{"formula": "InNbO4", "sg": "P2/c", "case": "interstitial Nb", "xc": "DFT-HSE06", "(+1/+2) double donor level above the valence band [eV]": 3.47, "(+1/+2) double donor level below the conduction band [eV]": 1.40, "(0/+1) donor level above the valence band [eV]": 3.95, "donor ionization energy (0/+1) [eV]": 0.93, "acceptor ionization energy (-1/0) [eV]": 4.30, "(-1/0) acceptor level below the conduction band [eV]": 0.57}
{"formula": "monoclinic zirconium oxide", "case": "Ge_Zr", "xc": "DFT-HSE06", "(0/+1) donor level above the valence band [eV]": 0.58, "donor ionization energy (0/+1) [eV]": 4.63, "(-2/0) transition level above the valence band [eV]": 3.71, "(-2/0) transition level below the conduction band [eV]": 1.50}
{"formula": "MgScGaO4", "sg": "Imma", "case": "Si on Ga's site", "xc": "r2SCAN with HSE06 band edges", "(0/+1) donor level above the valence band [eV]": 4.73, "donor ionization energy (0/+1) [eV]": 0.04}
{"formula": "orthorhombic silicon diphosphide", "sg": "No. 55", "case": "Ge_P, 4h site at (0.11, 0.61, 0.5)", "xc": "DD-RSH-CAM", "(0/+1) donor level above the valence band [eV]": 0.34, "donor ionization energy (0/+1) [eV]": 1.61, "acceptor ionization energy (-1/0) [eV]": 0.99, "(-1/0) acceptor level below the conduction band [eV]": 0.96}